DFT results

| Crystal | Space group | System | Functional | Energy of substitution [eV] |
|---|---|---|---|---|
| purple plague (AuAl2) | #225 | Cu(Au) defect, 1 out of 16 | GGA-PBEsol | 0.8 |
| SnSi5Ge6 | #6 | B(Si) defect (site 4 of 5), 1 out of 10 | r²SCAN | 1.0 |